Calculated properties

gaseous GaFI2
functional: HSE06-D3(BJ)//r2SCAN+rVV10
remark: only r2SCAN+rVV10 has a lab check's verdict
association energy of two monomers per dimer, negative if bound: -1.51 eV

gaseous InF2(C2H5)
functional: r2SCAN+rVV10
association energy of two monomers per dimer, negative if bound: -2.28 eV

gaseous Al(CH3)3
functional: rev-vdW-DF2//r2SCAN+rVV10
remark: only r2SCAN+rVV10 has a lab check's verdict
association energy of two monomers per dimer, negative if bound: -0.88 eV